Computed values

Crystal & Space group & Case & Theory & Remark & Result \\
\hline
Ca$_4$RbP$_2$As & P4/mmm, #123 & - & PET-OMat-S (machine-learned potential) & doubtful: the cell is unstable against strain in DFT & elastic constant C11 57.67 GPa; elastic constant C12 9.16 GPa; elastic constant C13 3.34 GPa; elastic constant C33 24.22 GPa; elastic constant C44 -5.10 GPa \\
delta-Ni$_3$Nb & - & under biaxial strain of -1.6% in the (010) plane & r2SCAN+SOC & - & density of states within about 0.2 eV of the Fermi level 0.634 states/eV per atom; energy relative to the unstrained cell 8.458 meV/atom; mean in-plane stress, positive in tension -6.948 GPa \\
CuRu$_2$Ta & I$\bar{4}$m2, #119 & at the lattice parameters of TaRu$_2$Pt & r2SCAN & - & Drude plasma energy (along c) 3.949 eV; resistivity times mean free path, ρλ (mean over directions) 12.82 10⁻¹⁶ Ω m²; resistivity times mean free path, ρλ (in the basal plane) 12.65 10⁻¹⁶ Ω m²; resistivity times mean free path, ρλ (along c) 13.19 10⁻¹⁶ Ω m² \\
Au$_4$YMg & F$\bar{4}$3m, #216 & - & r2SCAN+rVV10 & - & density of states within about 0.2 eV of the Fermi level 0.535 states/eV per atom \\